Calculated properties

According to r2SCAN+rVV10, the reaction Al-N + H2O → Al-OH + H-N of one molecule with one Al-N bond in amorphous AlN (at one 1.86 Å bond picked for a low product, with the attacked Al bonded to 4 N, and the leaving N to 4 Al at angles of 94°, 101° and 139° to the bond, in the product) (remark: a learned potential made the glass; other bonds change too; the molecule falls apart with no barrier; the attacked bond doesn't fully break) has an Al(attacked)–N(leaving) distance of 1.96 Å, a distance of the molecule's oxygen atom from the attacked aluminum atom of 1.93 Å, an O–H distance (O from the molecule, H the transferred atom) of 3.44 Å and a leaving N–transferred H separation of 1.03 Å.